The reaction [C8H18O3P]* + Mo(CO)6 → [C8H18O3P]Mo(CO)5* + CO at a full inhibitor layer of octylphosphonic acid (bound by OctPO3H2 + OH* → PC8H18O3* + H2O; 4.1 per nm²), less one molecule per cell, on OH-terminated amorphous SiO2 (4.1 OH nm⁻²) (in-plane cell area 1.45 nm²) was studied in rev-vdW-DF2//r2SCAN+rVV10 (remark: not checked against measurements; one patch of a glass that a learned potential made; the reference layer relaxed to a lower form; the slab has a lower form), where its ΔE_rxn (separated reactants → adsorbed products) equals 1.36 eV.

Within RPBE//r2SCAN+rVV10, the reaction C7H15F3NSi* → CH2* + C6H13F3NSi* at a full inhibitor layer of (dimethylamino)dimethyl(3,3,3-trifluoropropyl)silane (bound by SiMe2(C2H4CF3)(NMe2) → SiC7H15NF3* + ½ H2; 1.9 per nm²) on clean ruthenium (0001) surface (in-plane cell area 1.57 nm²) (remark: r2SCAN+rVV10 missed its lab check on layers' densities and losses; the products may lie far above their lowest places) is found to have a heat of reaction at the DFT energy level (ΔE), to adsorbed products of 0.15 eV.